Simulation summary

HSE06 predicts that the (001) surface of BaPdIn (space group C2/m) (22.8 Å film) has a calculated VBM–CBM gap of 0.0 eV.
HSEsol gives a neutral vacancy on the La sublattice in ScLa₃O (space group Pm3̄m) (35 atoms/cell) a mean density of states in a window of roughly ±0.4 eV centred on EF of 0.809 states/eV per atom.
SevenNet-l3i5 (machine-learned potential) predicts that Ga substituting for Cd (site 3 of 3) in Cd3Zn2S3Te2 (space group Cm) (1 in 9) has a substitutional energy of 0.4 eV.
vdW-DF3-opt1 predicts that Al₂LaC₂(101̄1) surface (space group P3̄m1) (5.5 Å thick layer) has a mean density of states in a window of roughly ±0.2 eV centred on EF of 0.439 states/eV per atom.